DFT results

PBE gives the (11-20) surface plane of ZnHgCdS3 (P3m1) (4.1 Å thick film) an E_vac − E_CBM of 4.01 eV.